{"formula": "amorphous SiO₂ surface at a coverage of 4.1 OH per nm²", "case": "Si atom (bonded to 2 H, and to O of the surface) of intact adsorbed SiH2, surface coverage 0.69 nm⁻²", "xc": "r2SCAN on r2SCAN+rVV10 geometries", "remark": "one small patch, and a learned potential made the glass; the surface is metastable, as it has a lower form; at best metastable, as a reacted form is lower", "ground-state QTAIM charge of Si [e]": 1.45, "QTAIM charge of Si in the presence of the core hole, including the hole's charge [e]": 1.24, "screening electrons gained by the adsorbate with the core hole (Bader count, which overstates charge transfer)": 0.31}
{"formula": "4H-SiC", "case": "Va(C), 4H polytype, charge -2, on the C site with 4 Si at 1.89 Å, atom: Si with 3 C at 2.14 to 2.16 Å and 3 Si at 2.46 to 2.47 Å, 1.2 Å from the defect", "xc": "r²SCAN", "remark": "the vacancy's electrons may be shared out unevenly", "Si Bader charge q (ground state) [e]": 1.74, "Δq_Bader(Si) relative to the pristine bulk [e]": -0.99}
{"formula": "bare NiSi(010), in the setting Pnma, whose b is the shortest axis", "case": "surface Si atom (bonded to 4 Ni and Si, and to F of the adsorbate; 0.1 Å above the adsorbate-free surface's top heavy atom) beside reacted CF2 (split into CF (on Ni and Si) and F (on Si)), coverage 0.89 per nm²", "xc": "r2SCAN on r2SCAN+rVV10 geometries", "remark": "the thin slab distorts; the surface is metastable, as it has a lower form; other products may be lower", "ground-state QTAIM charge of Si [e]": 1.22, "QTAIM charge of Si in the presence of the core hole, including the hole's charge [e]": 0.51}
{"formula": "β-Si₃N₄", "case": "C(Si)-Ge(Si) associate, charge state -2", "xc": "r²SCAN", "Bader charge on a single Si atom at 3.8 Å from the defect centre [e]": 3.10, "Bader charge on a single Si atom at 3.9 Å from the defect centre [e]": 3.10, "Bader charge on a single N atom at 4.1 Å from the defect centre [e]": -2.33, "Bader charge on a single N atom at 5.0 Å from the defect centre [e]": -2.31}
{"formula": "Si(110) with a full monolayer of H, one bound to each top Si atom", "case": "surface Si atom (bonded to H and 3 Si; level with the surface's top heavy atom; one of 12 alike)", "xc": "r2SCAN on r2SCAN+rVV10 geometries", "ground-state QTAIM charge of Si [e]": 0.68, "QTAIM charge of Si in the presence of the core hole, including the hole's charge [e]": -0.77}
{"formula": "Ti₂CN", "sg": "No. 141", "case": "Siᵢ migration, ordered phase of the alloy", "xc": "r²SCAN", "Bader charge on Si at the saddle point [e]": 2.53, "μ(Si) at the transition state [μ_B]": 0.0, "V_rel (saddle point) [Å3]": 19.3, "shortest Si–N separation in the transition-state geometry [Å]": 1.69, "shortest Si–C separation in the transition-state geometry [Å]": 1.77, "shortest Si–Ti separation in the transition-state geometry [Å]": 2.10}
{"formula": "bare RuAl(110) surface", "case": "Si atom (bonded to 4 C) of intact adsorbed SiMe4, surface coverage 1.00 nm⁻²", "xc": "r2SCAN on r2SCAN+rVV10 geometries", "remark": "the hole is probably overscreened in this small cell", "QTAIM charge of Si in the presence of the core hole, including the hole's charge [e]": 1.85, "screening electrons gained by the adsorbate with the core hole (Bader count, which overstates charge transfer)": 0.33}
{"formula": "titanium silicide TiSi₂", "sg": "No. 70", "case": "C54, lattice parameters ordered b < a < c", "xc": "r²SCAN", "Bader charge of Si (on the site beside 5 Si and 5 Ti) [e]": -0.61, "Bader charge of Ti (on the site beside 10 Si) [e]": 1.21}